Computed values

formula, space group, case, theory, remark, result
BiGaPt2Zr2, "I-42d, no. 122", calculated at 600 K, DFT-r2SCAN, -, median mean free path of heat-carrying phonons 50 nm; median group velocity of heat-carrying phonons 2.2 km s⁻¹; median phonon lifetime (heat-carrying modes) 17 ps
GdBa2Cl7, "P21/c, no. 14", -, r2SCAN+rVV10, -, root-mean-square displacement of Ba along one axis at 298 K 0.121 Å; root-mean-square displacement of Gd along one axis at 298 K 0.104 Å; root-mean-square displacement of Cl along one axis at 298 K 0.142 Å
C4H8Cl2NpO3, "C2/c, no. 15", -, r2SCAN+rVV10, without LO-TO splitting, top zone-centre optical mode 3139 cm⁻¹
Al2Ba3N4, "Pnna, no. 52", calculated at 600 K, DFT-r2SCAN, -, ω at 50% κph accumulation (100 nm grains) 254 cm⁻¹; ω at 90% κph accumulation (100 nm grains) 443 cm⁻¹